First-principles data

* InGaZnO₄ (amorphous, low density, 5.53 g/cm³), metal with a share of the trapped electrons at an O vacancy holding one H (charge -1; with two electrons trapped on metals): LAK on r2SCAN geometries (remark: such values missed their lab check; a learned potential made the glass; some sites may ionize in a larger cell; some sites include a lasting rearrangement of the glass; most sites are probably less stable than at charge +1) site-averaged magnitude of the ⁷¹Ga NMR quadrupolar coupling C_Q (5 such Ga sites) 24.1 MHz, absolute ⁷¹Ga C_Q (lowest of 5 sites where that metal is Ga) 17.6 MHz, highest gallium-71 quadrupolar coupling magnitude C_Q across 5 sites where the atom is gallium 30.8 MHz, SD (1σ) of absolute ⁷¹Ga C_Q values (5 Ga sites) 5.1 MHz
* non-crystalline Ga-Zn oxide of metal composition Ga:Zn = 5:1, O atom (bonded to 2 Ga and 1 Zn; to 3 Ga without the defect; 3.12 Å from the defect) at an O vacancy (charge +2; the missing O was bonded to 2 Ga and 1 Zn; nearest metals Zn at 2.2 Å, Ga at 2.4 Å, Ga at 2.9 Å, Zn at 3.3 Å and Ga at 3.3 Å): r²SCAN (remark: not checked against measurements; a learned potential made the glass; includes a lasting rearrangement of the glass; without the cell's charged background, about 0.2 eV higher per unit of positive charge; with the core hole its sign may differ) initial-state O 1s binding energy relative to the average for oxygen in the defect-free film 0.07 eV, defect-induced initial-state shift in the O 1s binding energy of the same atom -0.14 eV